Zr<sub>2</sub>SrBaO<sub>6</sub> (I4/mmm, #139); PET-OMat-S (machine-learned potential); energy relative to the Amm2 order 3.307 meV/atom